Ag4Al3GaO8 in R-3m was studied in SevenNet-l3i5 (machine-learned potential), where its isotropic shear modulus μ (Hill approximation) equals 50.91 GPa, its polycrystalline Young's modulus (Hill) equals 137.4 GPa, its elastic stiffness c11 equals 256.6 GPa, its elastic stiffness c12 equals 83.14 GPa, its elastic stiffness c13 equals 74.82 GPa and its elastic stiffness c33 equals 417.2 GPa.

Within DFT-PBEsol, orthorhombic Sb2Te3 in Immm, No. 71 is found to have an electronic density of states near the Fermi level (within about 0.2 eV) of 0.626 states/eV per atom.